a free-standing (001) film of 6 cation layers cut from polar orthorhombic (Pca21) HfO2, polar axis c, 1×2 cell, with 2 × (OH⁻ added on the positive face and H⁺ added on the negative face), doped with 2 Nd for Hf and 1 O vacancy per 52 Å² cell, dopants in the outermost cation layer at the polarization's positive face by r²SCAN+rVV10 (remark: not checked against measurements) → solution energy (taking up hexagonal Nd2O3 and giving off monoclinic HfO2) -0.680 eV per Nd